Computed values

1. LaRh6Ge4 (P-6m2, #187), Si dopant on a Ge site (SiGe) (9-fold site), 25% Si doping: DFT (r2SCAN) lattice parameter along the a axis 7.132 Å, lattice parameter c 3.860 Å, average distance from the dopant site to its 9 nearest neighbors 2.480 Å, change in average atomic volume -1.791 %
2. Ca2GeS4 (P2_1, #4), As dopant on a S site (AsS) (site 3 of 4), 1-in-16 replacement: hybrid DFT (HSE06) lattice parameter along the a axis 6.578 Å, unit-cell edge length b 6.788 Å, lattice parameter c 7.716 Å, mean shortest interatomic distance from the doping site 2.371 Å, change in average atomic volume 1.203 %
3. Cs3Au2I (P4/mmm), Zn substituting for Au, 12.5% Zn: DFT (r2SCAN) lattice parameter along the a axis 4.479 Å, lattice parameter c 13.00 Å, average distance from the dopant site to its 14 nearest neighbors 4.106 Å, change in average atomic volume 1.988 %
4. ordered Mg0.5Zn0.5La (Fm-3m, #225): DFT (r2SCAN) lattice parameter along the a axis 7.716 Å
5. Sc2Zr2Ag (I4/mmm, #139): DFT (r2SCAN) lattice parameter along the a axis 3.216 Å, lattice parameter c 21.37 Å, volumetric mass density 5.713 g cm⁻³, ⟨d_NN⟩ 3.077 Å, shortest interatomic distance 2.985 Å
6. FeNi5B6 (Amm2), Al substituting for B (site 1 of 4), 1 in 18: DFT (r2SCAN) lattice parameter along the a axis 9.111 Å, unit-cell edge length b 2.902 Å, lattice parameter c 7.419 Å, average distance from the dopant site to its 2 nearest neighbors 2.096 Å, change in average atomic volume 3.342 %
7. LaVO4 (P21/c), Ru substituting for V, 1 in 4: hybrid DFT (HSE06) lattice parameter along the a axis 6.763 Å, unit-cell edge length b 7.319 Å, lattice parameter c 8.301 Å, average distance from the dopant site to its 4 nearest neighbors 1.817 Å, change in average atomic volume 1.112 %
8. SrMgZnGe2 (F222): DFT-PBEsol lattice parameter along the a axis 6.184 Å, unit-cell edge length b 6.187 Å, lattice parameter c 11.13 Å, volumetric mass density 5.029 g cm⁻³, ⟨d_NN⟩ 2.750 Å, average distance from Sr to its 16 nearest neighbors 3.442 Å